Computed values

crystal	space group	system	theory	result	observed
LaFBr2	P6_3/mmc	-	HSE06+D3	lowest Γ-point phonon frequency excluding acoustic modes (imaginary reported as negative) 12.78 cm^-1	-
GeS2	I-42d	-1.2% biaxial strain in the (110) plane	HISS	computed E_g 4.34 eV	unstrained GeS2 (amorphous): optical gap 3.07 eV
lithium niobate-type magnesium titanium trioxide	-	-	PET-OMat-S (machine-learned potential)	G_Hill 74.30 GPa; isotropic Young's modulus in the Voigt–Reuss–Hill (VRH) scheme 191.6 GPa; c11 292.1 GPa; c12 112.3 GPa; c13 83.46 GPa; c33 236.6 GPa	-
Cd6S2SeTe3	P3m1	-	r²SCAN+D3(BJ)	ΔE_f -0.63 eV atom⁻¹	-